We ran r²SCAN+SOC on Ba2MgAu4Si3 (space group P-4m2) and found that its average DOS within approximately ±0.4 eV of the Fermi level is 0.394 states/eV per atom. We ran DFT-r2SCAN on Ni₅PdSi₃ (space group Amm2) and found that its average DOS within approximately ±0.4 eV of the Fermi level is 0.333 states/eV per atom. When a neutral native La interstitial in La₃Pd₁₂Sc (space group P4/mmm) (cell size N_atoms = 32) is calculated with DFT-r2SCAN, the average DOS within approximately ±0.4 eV of the Fermi level is 0.274 states/eV per atom. When neutral H in an interstitial position in L12 CrPd₃ (space group Pm3̄m) (cell size N_atoms = 32) is calculated with DFT-PBEsol, the average DOS within approximately ±0.4 eV of the Fermi level is 1.095 states/eV per atom, the net spin magnetization integrated over the cell is 0.000 μ_B and the largest single-site spin moment (m_max) is 3.011 μ_B. When a neutral He interstitial in Sc3Cu2Zn3 (space group P-62m) (24-atom cell) is calculated with DFT-PBEsol, the average DOS within approximately ±0.4 eV of the Fermi level is 0.722 states/eV per atom. When a neutral Y vacancy defect (next to 4 Pd and 4 Zn) in Pd₂Y₃Zn (space group P3̄m1) (cell size N_atoms = 36) is calculated with optB88-vdW, the average DOS within approximately ±0.4 eV of the Fermi level is 0.727 states/eV per atom. We ran BEEF-vdW on Mg substituting for Zn (site 3 of 3) in Sr2Pd4Zn5 (space group Fmmm) (1 in 15) and found that its average DOS within approximately ±0.4 eV of the Fermi level is 0.363 states/eV per atom. We ran DFT-PBEsol on Cu₃FeNi₂Pd (space group P1) and found that its average DOS within approximately ±0.4 eV of the Fermi level is 0.790 states/eV per atom, its spin polarisation near the Fermi level is -44.66 %, its largest single-site spin moment (m_max) is 2.862 μ_B and its enthalpy of mixing ΔH_mix from the P1̄ end members PdCu₄Ni₂ and PdFe₄Ni₂ is 12.65 meV per atom. When Zn at the Al position (next to 5 As and 1 P) in Al₆As₄GaP₃ (space group C2/m) (1 of 18 replaced) is calculated with HISS, the average DOS within approximately ±0.4 eV of the Fermi level is 0.285 states/eV per atom. When Zn at the Al position (14-fold site) in Al₂CuIr (space group Cmme) (1 of 24 replaced) is calculated with r²SCAN+SOC, the average DOS within approximately ±0.4 eV of the Fermi level is 0.056 states/eV per atom. We ran DFT-r2SCAN on Ga substituting for Al in β1-Cu3Al (space group Fm-3m) (1 in 8) and found that its average DOS within approximately ±0.4 eV of the Fermi level is 0.263 states/eV per atom. We ran r²SCAN+rVV10 on a neutral N interstitial in Ti3In (space group Fm-3m) (32-atom cell) and found that its average DOS within approximately ±0.4 eV of the Fermi level is 0.862 states/eV per atom, its spin polarisation near the Fermi level is -19.39 % and its largest single-site spin moment (m_max) is 1.553 μ_B. When Hf at the Zr position (8-fold site) in Ge₃NZr₅ (space group P6₃/mcm) (dopant: Hf, 3.33%) is calculated with r²SCAN+SOC, the average DOS within approximately ±0.4 eV of the Fermi level is 0.419 states/eV per atom. When a neutral Mg-on-Al antisite defect in AlCa₃Mg₂ (space group P2/m) (cell size N_atoms = 48) is calculated with HSEsol, the average DOS within approximately ±0.4 eV of the Fermi level is 0.576 states/eV per atom. When P at the As position (4-fold site) in As₂NiSr (space group C2/c) (1 of 16 replaced) is calculated with HISS, the average DOS within approximately ±0.4 eV of the Fermi level is 0.277 states/eV per atom. When CHf₂Sn (space group R3̄m) is calculated with DFT-PBEsol, the average DOS within approximately ±0.4 eV of the Fermi level is 0.454 states/eV per atom. We ran DFT-r2SCAN on BiSbTe₃ (space group C2/m) (remark: doubtful: it relaxed to a cell whose proportions differ from the given one's by over 8%) and found that its average DOS within approximately ±0.4 eV of the Fermi level is 0.200 states/eV per atom. When Ge₃Si₅Sn₄ (space group Pmm2) is calculated with DFT-r2SCAN, the average DOS within approximately ±0.4 eV of the Fermi level is 0.076 states/eV per atom. We ran DFT-r2SCAN on a neutral W-on-Al antisite defect (next to 8 Al, 2 Nb and 2 Ta) in Al₉NbTaW (space group Fmm2) (cell size N_atoms = 36) and found that its average DOS within approximately ±0.4 eV of the Fermi level is 0.339 states/eV per atom. When a neutral Ni-on-S antisite in Ta3NiS6 (space group P6322) (40-atom cell) is calculated with DFT-HSE06, the average DOS within approximately ±0.4 eV of the Fermi level is 0.258 states/eV per atom, the spin polarisation near the Fermi level is 15.54 %, the net spin magnetization integrated over the cell is 6.588 μ_B and the largest single-site spin moment (m_max) is 1.463 μ_B. When Sc substituting for Ta (6-fold site) in Ta3C2 (space group R-3m) (1 in 21) is calculated with DFT-HSE06, the average DOS within approximately ±0.4 eV of the Fermi level is 0.242 states/eV per atom. We ran rev-vdW-DF2 on Hf3Nb3TiC7 (space group Cm) and found that its average DOS within approximately ±0.4 eV of the Fermi level is 0.259 states/eV per atom. When Bi at the Ta position (next to 4 Ta and 12 V) in HfTa₃V₈ (space group P3m1) (dopant: Bi, 16.7%) is calculated with DFT-r2SCAN, the average DOS within approximately ±0.4 eV of the Fermi level is 1.166 states/eV per atom. When a neutral In vacancy defect (site 1 of 3) in AsIn₃NSb (space group Cm) (cell size N_atoms = 36) is calculated with HSE03, the average DOS within approximately ±0.4 eV of the Fermi level is 0.130 states/eV per atom. We ran DFT-HSE06 on Co₅Cu₂Ru (space group P6̄m2) (remark: doubtful: the cells may be in different spin or electronic states, so their differences needn't come from the stated change) and found that its average DOS within approximately ±0.4 eV of the Fermi level is 0.448 states/eV per atom, its spin polarisation near the Fermi level is -41.65 % and its largest single-site spin moment (m_max) is 2.162 μ_B. We ran DFT-r2SCAN on a neutral native Ba interstitial in Ba₂Ga₅SnSr₃ (space group P6̄m2) (cell size N_atoms = 33) (remark: doubtful) and found that its average DOS within approximately ±0.4 eV of the Fermi level is 0.288 states/eV per atom. When a neutral Ti vacancy defect (next to 1 N and 2 O) in N₄OTi₈ (space group P4̄m2) (cell size N_atoms = 26) is calculated with rev-vdW-DF2, the average DOS within approximately ±0.4 eV of the Fermi level is 0.623 states/eV per atom. When Au at the Ni position (3-fold site) in B₆Ni₁₂Sr (space group R3̄m) (dopant: Au, 8.33%) is calculated with DFT-PBEsol, the average DOS within approximately ±0.4 eV of the Fermi level is 0.487 states/eV per atom. When a neutral Y-on-In antisite in YAuIn (space group P31m) (27-atom cell) is calculated with r²SCAN+SOC, the average DOS within approximately ±0.4 eV of the Fermi level is 0.413 states/eV per atom. We ran DFT-r2SCAN on Ag at the Ir position in AlGa₄Ir (space group I4/mcm) (dopant: Ag, 12.5%) and found that its average DOS within approximately ±0.4 eV of the Fermi level is 0.312 states/eV per atom. When AlPdPt₂ (space group P4/mbm) is calculated with HSE03, the average DOS within approximately ±0.4 eV of the Fermi level is 0.469 states/eV per atom. When a neutral Al vacancy defect (10-fold site) in Al₆CoGe₂ (space group P31m) (cell size N_atoms = 27) is calculated with DFT-r2SCAN, the average DOS within approximately ±0.4 eV of the Fermi level is 0.293 states/eV per atom.